First-principles data

[PBE0] In4(P2S6)3 (P21/c): computed min. direct gap = 3.28 eV
[G0W0@r2SCAN] CdMoTeO6 (P-421m), on the r2SCAN+rVV10 structure: computed min. direct gap = 5.04 eV [measured: band gap = 3.59 eV (tetragonal)]
[DFT-HSE06] orthorhombic Ga₂Na₂GeS₆ (Fdd2): computed min. direct gap = 3.86 eV [measured: band gap = 3.1 eV (orthorhombic)]
[r2SCANh] cubic yttrium oxide: computed min. direct gap = 5.51 eV [measured: band gap = 5.6 eV (approximate)]